We ran r2SCAN+rVV10 on rubidium barium palladium sulfide (RbBaPdS7) (space group C2/m, No. 12) and found that its net magnetic moment μ is 0.00 μB/atom.

We ran r²SCAN on potassium lithium molybdenum oxide (KLi6MoO6) (space group R-3m, No. 166) (remark: the magnetic order is undecided) and found that its net magnetic moment μ is 0.07 μB/atom.

When zirconium tin sulfide (ZrSn2S6) (space group P-31m, No. 162) is calculated with r2SCAN+rVV10, the net magnetic moment μ is 0.00 μB/atom.

We ran r²SCAN on silver bismuth tin selenide (AgBiSnSe3) (space group C2/m, No. 12) and found that its net magnetic moment μ is 0.00 μB/atom.

We ran r2SCAN+U on TiOF (space group Pna2_1, No. 33) (remark: the magnetic order is undecided) and found that its net magnetic moment μ is 0.33 μB/atom.

When lithium gadolinium chloride (Li3GdCl6) (space group C2, No. 5) is calculated with r2SCAN+rVV10 (remark: the magnetic order is undecided), the net magnetic moment μ is 0.70 μB/atom.

When cesium potassium yttrium bromide (Cs2KYBr6) (space group P2_1/c, No. 14) is calculated with r2SCAN+rVV10, the net magnetic moment μ is 0.00 μB/atom.

We ran r²SCAN on intermetallic Zr3Ti5Mo (space group P-62m, No. 189) and found that its net magnetic moment μ is 0.01 μB/atom.

When intermetallic GdRuZn2 (space group Fm-3m, No. 225) is calculated with r²SCAN, the net magnetic moment μ is 2.00 μB/atom.

When copper chromium vanadium oxide (CuCrVO5) (space group C2/c, No. 15) is calculated with r2SCAN+U, the net magnetic moment μ is 0.00 μB/atom.

We ran r2SCAN+rVV10 on K2Se2 (space group P-62m) and found that its net magnetic moment μ is 0.00 μB/atom.

When magnesium platinum silicide (Mg2PtSi) (space group F-43m, No. 216) is calculated with r²SCAN, the net magnetic moment μ is 0.00 μB/atom.

When potassium indium titanium oxide (KInTi2O6) (space group Pmc2_1, No. 26) is calculated with r2SCAN+U, the net magnetic moment μ is 0.00 μB/atom.

We ran PBE on cesium thallium iodide (CsTl4I5) (space group Cmcm, No. 63) and found that its net magnetic moment μ is 0.00 μB/atom.

When intermetallic Fe2Pd3Pt3 (space group Pmmm, No. 47) is calculated with r²SCAN (remark: the magnetic order is undecided), the net magnetic moment μ is 1.17 μB/atom.

We ran r²SCAN on intermetallic Y5Cd4 (space group I4/mmm, No. 139) (remark: the magnetic order is undecided) and found that its net magnetic moment μ is 0.00 μB/atom.